Q: What does DFT-PBE give for GeHf5N8 [Pm]?
A: The theoretical smallest direct gap is 1.352 eV.

Task: estimate the DFT-PBEsol result for SnSi2CGe2 [P3m1] (-2% biaxial strain in the (0001) plane).
Answer: volume 18.7 Å³ per atom

Task: estimate the DFT (LDA) result for SnMoS2Te2 [P-6m2] (P = 3 GPa).
Answer: volume 21.0 Å³ per atom

Task: estimate the DFT-PBEsol result for an ultrathin sheet of Hf4P2Se3SCl2 (remark: doubtful).
Answer: electron affinity 5.08 eV

Q: What does Stillinger-Weber (force field) give for ordered Hg0.5Zn0.5S [P3m1] (-1% (11-20) biaxial strain)?
A: The energy relative to the unstrained cell is 1.847 meV/atom and the mean in-plane stress, positive in tension is -1.321 GPa.

Q: What does DFT-PBE give for PbHgRu4 [P-6m2] (remark: doubtful)?
A: The net moment is 0.38 μB per atom.

Task: estimate the DFT (r2SCAN) result for Ga3PAs2 [P3m1] (-0.75% (0001) biaxial strain).
Answer: theoretical band gap 1.11 eV

Task: estimate the PET-MAD-S 1.6 (machine-learned potential) result for Li4SrCTe [R3m].
Answer: energy of formation -0.30 eV per atom

Q: What does PBE+U give for CsTl2FeF5 [P4/mbm]?
A: The largest spin moment on one atom is 3.770 μB.

Q: What does DFT-PBEsol give for CdBe4S5 [R3m]?
A: The volume is 16.0 Å³ per atom.

Task: estimate the PET-OMAD-S (machine-learned potential) result for Ti3C2Ge [P63/mmc] (+0.8% biaxial strain in the (0001) plane).
Answer: volume 12.1 Å³ per atom

Task: estimate the r2SCAN+rVV10 result for TaSbO5 [Cmcm].
Answer: theoretical band gap 1.77 eV